DFT results

MACE-MPA-0 (machine-learned potential) run on ThLaN2I (space group P21/m), at 3 GPa finished: V/N = 24.5 Å^3/atom
r2SCAN+SOC run on WSe3 (space group Pm-3m), +2.4% biaxial strain in the (001) plane finished: V/N = 30.9 Å^3/atom
PET-OMat-S+D3(BJ) (machine-learned potential) run on Li2HfI6 (space group R-3) finished: V/N = 32.5 Å^3/atom
AM05 run on PtCaH4 (space group Immm) finished: V/N = 10.5 Å^3/atom
rev-vdW-DF2 run on ordered GaTe0.5S0.5 (space group R3m), at 2 GPa finished: V/N = 24.8 Å^3/atom
MS2 run on Ga2BP3 (space group P3m1), -2.25% biaxial strain in the (0001) plane finished: V/N = 17.0 Å^3/atom
DFT (PBEsol) run on PtRh2YB (space group P4/mmm) finished: V/N = 14.6 Å^3/atom
HSE06 hybrid DFT run on Al2Co3W (space group P4/mmm), +0.75% biaxial strain in the (001) plane finished: V/N = 11.7 Å^3/atom